Calculated properties

Compound & Case & Functional & Remark & FS energy referenced to the separated reactants, neutral site and gas-phase H2S [eV] \\
\hline
ordinary C–C bond in the vicinity of the interface of SiO2 with the polar surfaces of 4H-SiC (model 4) & 1.1 Å into the 4H-SiC from interface 1, the Si face, (0001), of 4H-SiC against SiO2, total charge 0, reaction: C-C + H2S → C-SH + H-C & HISS & one path at one site in one model; an end point may not be fully relaxed; the path dips below its end; not checked against measurements & 2.87 \\